DFT results

cubic SrVO3 (Pm-3m), -0.5% biaxial strain in the (110) plane by LDA (remark: doubtful) → spin polarisation near the Fermi level 7.78 %, maximum site-projected spin moment 0.207 μB
Y2CoTiO6 (P4/mmm) by PBEsol (remark: doubtful) → spin polarisation near the Fermi level 6.70 %